Simulation summary

antiperovskite Y3InC, +1.2% (110) biaxial strain by r2SCAN (remark: without LO-TO splitting) → highest Γ-point phonon frequency 347 cm^-1